First-principles data

a single Ni adatom on Mo(110) under 1.5% of biaxial tension by r²SCAN+rVV10 → d_min(adatom–Mo) at the lowest-energy adsorption site 2.38 angstrom, height h at the preferred adsorption site, above the top atom of the clean surface 1.71 angstrom, Bader charge in the ground-state adsorption site -0.42 e, abs(ms) of the adatom from Hirshfeld partitioning, lowest-energy adsorption site 0.00 μ_B